Computed values

Calculations on the ligand transfer F* + Sn(CH3)4 → CH3* + SnF(CH3)3, which hands CH3 to a top Hf atom (originally bonded to 6 F) on (100) HfF₄ (1.52 nm² surface cell) with r2SCAN+rVV10 yield a qTS(Hf) of the reacting atom (Bader) of 2.82 e, a qTS(F) of the reacting atom (Bader) of -0.74 e, a qTS(Sn) of the reacting atom (Bader) of 1.67 e and a qTS(C) of the reacting atom (Bader) of -0.44 e.